* V_N near the Si₃N₄/Al₀.₂₅Ga₀.₇₅N interface on the polar faces of Al₀.₂₅Ga₀.₇₅N, 3.9 Å deep in Al₀.₂₅Ga₀.₇₅N, measured from interface 1 (metal-polar (0001) face of Al₀.₂₅Ga₀.₇₅N against Si₃N₄), 4 Ga neighbours: HISS (remark: one site in one model; shallow levels aren't counted) q(EF = E_VBM), Al₀.₂₅Ga₀.₇₅N 3 e, lowest-energy charge state with the Fermi level at the Al₀.₂₅Ga₀.₇₅N CBM -1 e